A sheet of MoS2 was studied in DFT-r2SCAN, where its lowest optical phonon at the zone centre (negative if imaginary) equals 283.6 cm⁻¹. tetragonal Th3Si2 [P4/mbm, No. 127] ((100)-plane biaxial strain: -1%) was studied in SevenNet-l3i5 (machine-learned potential), where its lowest optical phonon at the zone centre (negative if imaginary) equals 55.31 cm⁻¹. orthorhombic Fe4CoPdNi2 [Amm2, No. 38] was studied in PET-OMat-S (machine-learned potential), where its lowest optical phonon at the zone centre (negative if imaginary) equals 91.32 cm⁻¹. trigonal InGaAlN3 [P3m1, No. 156] was studied in PET-MAD-S 1.6+D3(BJ) (machine-learned potential), where its lowest optical phonon at the zone centre (negative if imaginary) equals 96.68 cm⁻¹.